First-principles data

At the r²SCAN level, NiSi [Pmmn] shows a density of states within about 0.4 eV of the Fermi level of 0.259 states/eV per atom, a shear modulus (Hill average) of 83.42 GPa, a Young's modulus (Hill average) of 217.6 GPa, a Poisson's ratio (Hill average) of 0.304, a longitudinal speed of sound in a polycrystal of 6.825 km/s and a transverse speed of sound in a polycrystal of 3.619 km/s. When NiSi (Pnma) is measured, the Young's modulus is 132 GPa (average in polycrystalline thin film).
According to r²SCAN, Sn substituting for In (6-fold site) in Ni2AgIn [P-3m1] (1 in 9) has a density of states within about 0.4 eV of the Fermi level of 0.756 states/eV per atom.